{"compound": "rhombohedral graphite (C)", "space_group": "#166", "system": "R3̄m starting geometry (form 1)", "method": "rev-vdW-DF2", "Hill shear modulus [GPa]": 115.8, "Young's modulus E in the Hill approximation [GPa]": 279.4, "energy difference ΔE relative to the diamond-type (A4) structure [meV per atom]": -42.38, "VRH Poisson's ratio": 0.207, "expt.": "C (cubic, Fd-3m): shear modulus = 532.23 GPa (298 K); C (diamond, Fd-3m): Young's modulus = 1140 GPa, Poisson's ratio = 0.07 (CVD)"}